Calculated properties

## CH3NCCH2 adspecies on the Al termination of Ni2Al3(10-11)
rev-vdW-DF2 results
remark: this method missed its lab check on binding energies
harmonic free energy of adsorption at 10 Pa (200 °C): -1.74 eV
harmonic free energy of adsorption at 10 Pa (300 °C): -1.44 eV
harmonic free energy of adsorption at 10 Pa (400 °C): -1.15 eV

## gaseous SnHI2, name: hydridodiiodotin
G0W0@ωB97X-D3(BJ)//ωB97X-D3(BJ) results
remark: not checked against measurements
binding energy of occupied level 1 (counted from the highest, with levels of like energy grouped): 8.5 eV
binding energy of occupied level 2 (counted from the highest, with levels of like energy grouped): 9.8 eV
binding energy of occupied level 3 (counted from the highest, with levels of like energy grouped): 10.1 eV
binding energy of occupied level 4 (counted from the highest, with levels of like energy grouped): 10.4 eV
binding energy of occupied level 5 (counted from the highest, with levels of like energy grouped): 10.8 eV
binding energy of occupied level 6 (counted from the highest, with levels of like energy grouped): 11.3 eV

## the gas-phase protolysis Al(CH3)I2 + HI → AlI3 + CH4
ωB97M-V//ωB97X-D3(BJ) results
reaction enthalpy at 298 K: -127.9 kJ/mol
Gibbs energy of reaction at 100 °C and 1 bar: -115.6 kJ/mol
Gibbs energy of reaction at 200 °C and 1 bar: -112.1 kJ/mol
Gibbs energy of reaction at 300 °C and 1 bar: -108.4 kJ/mol
Gibbs energy of reaction at 400 °C and 1 bar: -104.4 kJ/mol

## CH3CH2I* → CH2CH2I* + H* step on the (0001) facet of Ru precovered with 1.3 DMBD per nm², 1.59 nm² cell, dmbd: 2,3-dimethylbutadiene
harmonic transition-state theory on RPBE//rev-vdW-DF2 results
remark: may be too fast, as any rise to the separated fragments isn't counted; a reactant or product has no intact minimum; further bonds break past the saddle
log10 of the forward rate constant in s⁻¹ (200 °C): 11.7
log10 of the forward rate constant in s⁻¹ (300 °C): 11.9
log10 of the forward rate constant in s⁻¹ (400 °C): 12.1

## the reaction Ir(C2H4)2(Cp)* → Ir(cyclo[CCHCHCHCH])(C2H4)2* + H* on Ir(111) precovered with 5.6 NH per nm², 1.61 nm² cell
harmonic transition-state theory on optB88-vdW//rev-vdW-DF2 results
remark: the same calculation in rev-vdW-DF2 missed its lab check on clean surfaces' barriers; counts from the reactant's rearranged layer; the search may have missed a lower arrangement of the layer; may be too fast, as any rise to the separated fragments isn't counted
log10 of the reaction probability per collision from the gas (300 °C, if the layer doesn't block it): -1.9

## wurtzite GaN (space group P63mc), B on Ga's site next to P on N's site, charge 0, Cs symmetry, local vibrational mode: the 5th highest of 7, in a phonon gap
DFT-r2SCAN results
share of the mode's kinetic energy (on a P 1.96 Å from the defect's B): 0.34
share of the mode's kinetic energy (on an N 1.64 Å from the defect's B, the higher in share of 2 such): 0.14
share of the mode's kinetic energy (on the defect's B): 0.13
share of the mode's kinetic energy (on an N 1.64 Å from the defect's B, the lower in share of 2 such): 0.12
share of the mode's kinetic energy (on a nearby Ga, the higher in share of 2 such): 0.06
share of the mode's kinetic energy (on a nearby Ga, the lower in share of 2 such): 0.06

## amorphous HfO2 with 6.7 F per nm², surface O atom (bonded to H and 3 Hf; 3.3 Å below the adsorbate-free surface's top heavy atom) beside reacted HBr (split into Br (on Hf) and H (on O)), coverage 0.84 per nm²
r²SCAN+rVV10 results
remark: one small patch, and a learned potential made the glass; the surface is metastable, as it has a lower form; other products may be lower
bond length O-H: 0.97 Å
shortest bond length O-Hf: 2.21 Å
longest bond length O-Hf: 2.42 Å

## Ge(100)-2×1 with the dangling bond of every dimer atom saturated by one Cl, etch step (*Ge)2(*GeCl)GeCl + H2O(g) → (*Ge)2GeCl(OH) + *GeHCl (H2O breaking the Ge-Ge dimer bond), 1.28 nm² slab model
transition-state theory on r²SCAN+rVV10 results
remark: this method missed its lab check on barriers
log10 of the rate constant of crossing the barrier in s⁻¹ (from the adsorbed state, 25 °C): -10.2
log10 of the rate constant of crossing the barrier in s⁻¹ (from the adsorbed state, 250 °C): -0.7
log10 of the rate constant of crossing the barrier in s⁻¹ (from the adsorbed state, 600 °C): 4.3

## silicon-I, complex formed by substitutional N and substitutional Sn (N_Si–Sn_Si), total spin moment of 0 μB in the +1 charge state and 1 μB in the 0 charge state
DFT-HSE06 results
remark: such values missed their lab check
emission width at 0 K (electron capture at charge +1): 0.05 eV
emission width at 0 K (hole capture at charge 0): 0.20 eV

## monoclinic gallium oxide, complex formed by Ga-site Be and Ga-site Fe (Be_Ga–Fe_Ga), charge -1, spin 5/2, on the Ga site with 4 O at a mean 1.84 Å and the Ga site with 6 O at a mean 2.00 Å, about C1 symmetry, nucleus: O with 2 Ga at 1.84 to 1.94 Å and 1 Fe at 1.94 Å, 1.94 Å from the atom with the most spin
DFT-HSE06 results
isotropic ¹⁷O hyperfine coupling a: -12.7 MHz
axial ¹⁷O hyperfine coupling b (A∥ = a + 2b): -2.55 MHz
quadrupole coupling eQVzz/h of ¹⁷O: 4.15 MHz
field-gradient asymmetry η: 0.76
net spin on the atom (in its Voronoi cell): 0.141 electrons
net s spin on the atom (in its PAW sphere): 0.008 electrons

## first transition state in the aqueous cleavage of the Si-O bond of Si(C6H5)(OH)2-OSiH3 (a cluster model of a low-k film or a silane's monolayer) by water (helped by H3PO4), 3 further explicit waters, etchant at 1 mol/L, associative path; at this point: Si-O forms
B3LYP-D4/C-PCM results
Si-O distance (bond to the leaving group): 1.706 Å
magnitude of the imaginary frequency: 104 cm-1
Si-O distance (forming bond): 2.326 Å
angle between the forming bond and the bond to the leaving group: 175 degrees

## amorphous In-Ga-Zn oxide (In:Ga:Zn = 2:1:2), In atom (bonded to 5 O; to 6 O without the defect; 2.61 Å from the defect) at an O vacancy (charge +2; the missing O was bonded to 3 In and 1 Zn; nearest metals Zn at 2.0 Å, In at 2.2 Å, In at 2.6 Å, Zn at 2.8 Å and In at 3.2 Å)
HSE06 on r²SCAN geometries results
remark: such values missed their lab check, which had only other elements; a learned potential made the glass
quadrupole coupling C_Q of ¹¹⁵In: -265 MHz

## wurtzite AlN (space group P63mc), B on Al's site next to C on N's site, charge +2, spin 1/2, about Cs symmetry, nucleus: Al with 4 N at 1.88 to 1.93 Å, 4.97 Å from the atom with the most spin, mean of 2 alike
DD-PBE0 on HSE06 geometries results
remark: the isotropic part lacks core polarization
isotropic ²⁷Al hyperfine coupling a: 4.54 MHz
axial ²⁷Al hyperfine coupling b (A∥ = a + 2b): 0.57 MHz

## reaction Al(CH3CH(CH2)CH3)2(iPr-amd)* → Al(CH3CH(CH2)CH3)(iPr-amd)* + CH3CH(CH2)CH3* on Al/Cu-terminated θ-CuAl2(101), iPr-amd: N,N'-diisopropylacetamidinate
RPBE//rev-vdW-DF2 results
remark: this method puts whole depositions too far uphill
reaction energy (each species adsorbed separately): -0.98 eV

## non-crystalline Ga-Zn oxide of metal composition Ga:Zn = 1:1, Ga atom (bonded to 4 O; 3.75 Å from the defect) at interstitial H (charge -1; as H on metal; nearest metals Zn at 1.6 Å, Zn at 2.2 Å, Zn at 2.4 Å, Zn at 2.8 Å and Ga at 2.8 Å)
DFT-r2SCAN results
remark: such values missed their lab check; a learned potential made the glass; usually not the lowest form at this charge; includes a lasting rearrangement of the glass
quadrupole coupling C_Q of ⁷¹Ga: -34.9 MHz
field-gradient asymmetry η: 0.27

## In-Ga-Zn oxide (amorphous, 2:3:1 metal atomic ratio), O atom (bonded to 1 In and 2 Ga; 2.97 Å from the defect) at an O vacancy (charge +2; the missing O was bonded to 1 In and 2 Ga; nearest metals Ga at 2.4 Å, In at 2.5 Å, Ga at 3.4 Å, In at 3.4 Å and Ga at 3.4 Å)
DFT-r2SCAN results
remark: such values missed their lab check; a learned potential made the glass; includes a lasting rearrangement of the glass
quadrupole coupling C_Q of ¹⁷O: 4.58 MHz
field-gradient asymmetry η: 0.63

## fifth intermediate in the aqueous cleavage of the Si-N bond of Si(NH2)F2-N(SiH3)2 (a cluster model of silicon nitride) by H2PO4⁻, 3 further explicit waters, etchant at 1 mol/L, associative path; at this point: adduct
B3LYP-D4/C-PCM results
Si-N distance (bond to the leaving group): 1.981 Å

## Zn on Al's site near the interface of amorphous Al2O3 on amorphous InGaZn4O7, 0.9 Å into the amorphous Al2O3 from interface 2, at a site bonded to 5 O
HISS results
remark: one site in one model; involves a charge at which the stack's own anions bond to each other; not converged with the cell's size; the same calculation in HSE06 missed its lab check
transition level above valence band of amorphous InGaZn4O7 (+1/0): 1.22 eV

## O at an interstitial site in amorphous In-Ga oxide (In:Ga = 3:1 at. ratio)
HSE06 (relaxed in HSE06) results
remark: a learned potential made the glass; not checked against measurements, and a related check on crystals missed
standard deviation over sites of the transition level (0/-2): 0.13 eV
standard deviation over sites of the transition level above valence band (0/-1): 0.26 eV

## gas-phase ligand exchange SiH2I2 + Al(N(CH3)2)3 → SiH2IN(CH3)2 + Al(N(CH3)2)2I
r²SCAN-D4//ωB97X-D3(BJ) results
remark: not checked against measurements
reaction enthalpy at 298 K: -62.6 kJ/mol

## cubic yttrium oxide, Y-site vanadium, charge -1, spin 3/2, on the Y site with 6 O at a mean 2.28 Å, about S6 symmetry, nucleus: V with 6 O at 2.27 Å, part of the defect and with the most spin
PBEsol on HSE06 geometries results
remark: transition-metal guests' couplings missed their lab check; the orbital term is left out, and may be large
isotropic ⁵¹V hyperfine coupling a: -97.7 MHz
axial ⁵¹V hyperfine coupling b (A∥ = a + 2b): 7.35 MHz

## amorphous Ga-Zn oxide (Ga:Zn = 5:1), O atom (bonded to 3 Ga; 3.01 Å from the defect) at interstitial H (charge +1; as a hydroxyl; nearest metals Ga at 2.4 Å, Ga at 2.4 Å, Ga at 2.4 Å, Ga at 2.5 Å and Ga at 2.9 Å)
DFT-r2SCAN results
remark: not checked against measurements; a learned potential made the glass; without the cell's charged background, about 0.2 eV higher per unit of positive charge; with the core hole its sign may differ
initial-state O 1s binding-energy shift (relative to its element's mean in the defect-free film): 0.44 eV
initial-state O 1s binding-energy shift (relative to the same atom without the defect): -0.03 eV

## am-SiO2 with a surface OH concentration of 4.1 per nm², O atom (in C3H9OSi; bonded to C and Si; accepting an H bond from O) of the adsorbed product of the step O-H* + SiHMe(OEt)2 → O-SiHMe(OEt)* + EtOH, adsorbate coverage of 0.69 per nm²
HSE06 ΔSCF on r²SCAN+rVV10 geometries results
remark: its lab check passed, but had no case like this; one small patch, and a learned potential made the glass; the surface is metastable, as it has a lower form; the product may have lower forms
core-level O 1s binding energy (from the vacuum level of the adsorbate-free surface, calibrated to one measured line): 538.08 eV
core-level O 1s binding-energy shift (relative to the substrate's own line): -0.09 eV

## restructured clean m-ZrO2(001) after substituting 2 Br for each of 5.6 O atoms per nm², A = 1.07 nm² per surface cell
r²SCAN+rVV10 results
remark: a rebuilt layer, which a real surface needn't reach
mean Bader charge before the modification (surface Zr bonded to 2 Br of the added atoms): 2.61 e
mean Bader charge after the modification (surface Zr bonded to 2 Br of the added atoms): 2.58 e
mean length of the intact back bonds to O before the modification (surface Zr bonded to 2 Br of the added atoms): 2.154 Å
mean length of the intact back bonds to O after the modification (surface Zr bonded to 2 Br of the added atoms): 2.121 Å

## non-crystalline In-Ga oxide of metal composition In:Ga = 1:5, Ga atom (neighbours O at 1.82, 1.84, 1.89 and 1.91 Å; nearest metal Ga at 2.95 Å), defect-free, melt-quenched sample 5
HSE06 ΔSCF on r²SCAN geometries results
remark: not checked against measurements; a learned potential made the glass
core-level Ga 2p binding-energy shift (relative to its element's mean in the defect-free film): 0.08 eV

## gas-phase dissociation Ti(OMe)3(OSiMe3) → Ti(OMe)3 + OSiMe3
ωB97M-V//ωB97X-D3(BJ) results
remark: not checked against measurements
bond dissociation energy at 0 K: 4.67 eV

## single Rh adatom at a close-packed step of Ag(100)
transition-state theory on RPBE with r²SCAN+rVV10's prefactor results
remark: the same calculation in r2SCAN+rVV10 missed its lab check on barriers; the adatom is metastable, as it's lower once it enters or rearranges the surface
rate per path of descending the step by a hop (25 °C): 2.1e-06 s⁻¹
rate per path of descending the step by a hop (100 °C): 0.0098 s⁻¹
rate per path of descending the step by a hop (250 °C): 150 s⁻¹
rate per path of descending the step by a hop (400 °C): 32000 s⁻¹

## zincblende gallium phosphide, complex formed by P-site N and P-site S (N_P–S_P), charge state +1
DFT-r2SCAN results
Bader charge of Ga (one atom 4.2 Å from the defect's centre): 0.86 e
Bader charge of P (mean over 3 atoms 5.0 Å from the defect's centre): -0.80 e

## non-crystalline Ga-Zn oxide of metal composition Ga:Zn = 1:5, H atom (neighbours Zn at 1.63 Å (which has 3 O), Zn at 1.68 Å (3 O); nearest O at 2.86 and 2.86 Å) at an O vacancy holding one H (charge +1; as H on metal; the missing O was bonded to 1 Ga and 2 Zn; nearest metals Zn at 1.7 Å, Zn at 1.9 Å, Ga at 2.4 Å, Zn at 2.8 Å and Zn at 2.8 Å)
DFT-r2SCAN results
remark: such values missed their lab check, which had only other elements; a learned potential made the glass
quadrupole coupling C_Q of ²H: 0.065 MHz
field-gradient asymmetry η: 0.43

## β-silicon nitride, complex formed by Si-site B and Si-site Ti (B_Si–Ti_Si), ground-state structure at each charge state q
DD-r²SCAN results
remark: the pair may not be bound; the supercell may bias an open shell's anisotropy; not checked against measurements
lowest principal value of the elastic dipole (positive if it expands the crystal) (charge -2, Fermi level at the valence band top): -2.2 eV
middle principal value of the elastic dipole (positive if it expands the crystal) (charge -2, Fermi level at the valence band top): 7.2 eV
highest principal value of the elastic dipole (positive if it expands the crystal) (charge -2, Fermi level at the valence band top): 10.8 eV

## H adatom on single-layer 1T-PtS2
transition-state theory on r²SCAN+rVV10 results
remark: this method missed its lab check on barriers; the prefactor is assumed, and may be tenfold off
rate per path of hopping in the easiest direction (25 °C): 2.6 s⁻¹
rate per path of hopping in the easiest direction (100 °C): 1000 s⁻¹
rate per path of hopping in the easiest direction (250 °C): 970000 s⁻¹
rate per path of hopping in the easiest direction (400 °C): 4.6e+07 s⁻¹

## Hf0.5Zr0.5O2, tetragonal, S.G. P42/nmc, cation sites 3.12% Al and 3.12% P, cell and ions relaxed to zero stress, single Hf15Zr15AlPO64 SQS cell
r²SCAN+rVV10 results
remark: the tetragonal cell is distorted, and is tetragonal only on average
effective coordination number of Al: 4.8
mean bond length of Al: 1.892 Å
effective coordination number of Hf: 6.3
mean bond length of Hf: 2.122 Å
effective coordination number of Zr: 6.6
mean bond length of Zr: 2.141 Å